{"formula": "antiperovskite Ca3SbN", "case": "spin-restricted", "xc": "r²SCAN", "formation energy [eV per atom]": -1.3}
{"formula": "monoclinic Y4CaN4", "sg": "P2/m", "xc": "r²SCAN", "formation energy [eV per atom]": -1.6}